First-principles data

Q: What does PBEsol give for Sc2CF in I41/amd?
A: The ΔEf is -1.67 eV atom⁻¹.

Task: estimate the r2SCAN result for Sr2MgCdAs2Se in P63mc.
Answer: ΔEf -1.35 eV atom⁻¹

Task: estimate the PBEsol result for ReZnSiO2N2 in Cm.
Answer: ΔEf -1.20 eV atom⁻¹

Task: estimate the r2SCAN+U result for NiRbO2 in C2/m.
Answer: ΔEf -1.23 eV atom⁻¹

Q: What does r2SCAN+rVV10 give for InScSe2 in R-3m?
A: The ΔEf is -1.36 eV atom⁻¹.

Experimentally, GeS2 (phase not stated) has a formation enthalpy of -125.4 kJ/mol (298 K).
Task: estimate the r2SCAN+rVV10 result for GeS2 in Fd-3m.
Answer: ΔEf -0.27 eV atom⁻¹

Task: estimate the r2SCAN result for CuInZrS3 in Cmcm.
Answer: ΔEf -1.11 eV atom⁻¹

Q: What does r2SCAN give for GaNi2Si2 in P4/mmm?
A: The ΔEf is -0.32 eV atom⁻¹.

Q: What does HSE06 give for SnBi2TeO8 in P-1?
A: The ΔEf is -1.25 eV atom⁻¹.

Q: What does r2SCAN give for ordered In0.5Ga1.5GeS in P2221?
A: The ΔEf is -0.35 eV atom⁻¹.

Task: estimate the r2SCAN result for Ti3Sc2Si4 in Pnma.
Answer: ΔEf -0.86 eV atom⁻¹

Task: estimate the r2SCAN result for Al4UC4 in I4/m.
Answer: ΔEf -0.25 eV atom⁻¹

Q: What does r2SCAN give for perovskite RhSrO3 in Pnma?
A: The ΔEf is -1.84 eV atom⁻¹.

Task: estimate the r2SCAN result for SnPt2Pd4Si2 in Pm.
Answer: ΔEf -0.66 eV atom⁻¹

Task: estimate the r2SCAN result for Nb8Ba8C7N8 in P-4m2.
Answer: ΔEf -0.85 eV atom⁻¹

Task: estimate the r2SCAN result for Pt2PdCu2O5 in Cccm.
Answer: ΔEf -0.64 eV atom⁻¹

Task: estimate the r2SCAN result for Hg2MnHf3 in P4/nmm.
Answer: ΔEf -0.10 eV atom⁻¹

Q: What does HSEsol give for CuAg31S16 in Amm2?
A: The ΔEf is -0.12 eV atom⁻¹.

Q: What does r2SCAN give for Hg2Ag3Lu in P-62m?
A: The ΔEf is -0.17 eV atom⁻¹.

Q: What does r2SCAN+rVV10 give for Hf4Y2BaSe12 in C2/m (ISPIN = 1)?
A: The ΔEf is -1.79 eV atom⁻¹.

Q: What does r2SCAN give for Hf3LiN4 in Pm-3m?
A: The ΔEf is -1.78 eV atom⁻¹.

Q: What does r2SCAN give for Ga2Ti3O8 in P-3m1?
A: The ΔEf is -2.69 eV atom⁻¹.

Task: estimate the r2SCAN result for La2AsN in P21/m.
Answer: ΔEf -1.62 eV atom⁻¹

Task: estimate the r2SCAN result for UHgO4 in P21/c.
Answer: ΔEf -2.30 eV atom⁻¹

Task: estimate the PBE0 result for ZnZr(PO4)2 in I-4m2.
Answer: ΔEf -2.57 eV atom⁻¹

Q: What does r2SCAN give for HfSc3N3 in Pm-3m?
A: The ΔEf is -1.78 eV atom⁻¹.

Task: estimate the r2SCAN+rVV10 result for SnNaN in P63mc.
Answer: ΔEf -0.23 eV atom⁻¹

Q: What does r2SCAN+rVV10 give for Ga3In16Sb25 in P3m1 (ISPIN = 1)?
A: The ΔEf is -0.14 eV atom⁻¹.

Task: estimate the r2SCAN result for B9C2N9 in Pm.
Answer: ΔEf -1.19 eV atom⁻¹

Q: What does r2SCAN give for MnNiO2 in R-3m?
A: The ΔEf is -1.53 eV atom⁻¹.

In the lab, Na2O2 (P-62m) shows a formation enthalpy of -510.9 kJ/mol (298 K).
Task: estimate the r2SCAN result for Na2O2 in I41/acd.
Answer: ΔEf -1.18 eV atom⁻¹

Q: What does r2SCAN give for ordered GeTe0.5Se0.5 in R3m?
A: The ΔEf is -0.14 eV atom⁻¹.